DFT results

RaPbF$_{6}$ [R-3]; r2SCAN; magnetization M 0.00 μB per atom